Simulation summary

binary-encounter-Bethe (BEB) theory on Hartree-Fock orbitals with an ωB97M-V threshold run on gaseous Au(CNMe), name: (methyl isocyanide)gold (remark: not checked against measurements; Hartree-Fock's electronic state may differ from DFT's) finished: total electron-impact ionization cross section Q_ion(8 eV) = 0.550 Å², total electron-impact ionization cross section Q_ion(10 eV) = 1.09 Å², total electron-impact ionization cross section Q_ion(12 eV) = 1.67 Å², total electron-impact ionization cross section Q_ion(15 eV) = 3.05 Å², total electron-impact ionization cross section Q_ion(20 eV) = 5.40 Å², total electron-impact ionization cross section Q_ion(30 eV) = 8.90 Å²
binary-encounter-Bethe (BEB) theory on Hartree-Fock orbitals with an ωB97M-V threshold run on gaseous MnH(CO)3, name: tricarbonylhydridomanganese (remark: not checked against measurements; Hartree-Fock's electronic state may differ from DFT's; a ground state's spin is unsure) finished: total electron-impact ionization cross section Q_ion(8 eV) = 0.0559 Å², total electron-impact ionization cross section Q_ion(10 eV) = 0.271 Å², total electron-impact ionization cross section Q_ion(12 eV) = 0.620 Å², total electron-impact ionization cross section Q_ion(15 eV) = 1.26 Å², total electron-impact ionization cross section Q_ion(20 eV) = 2.76 Å², total electron-impact ionization cross section Q_ion(30 eV) = 6.19 Å²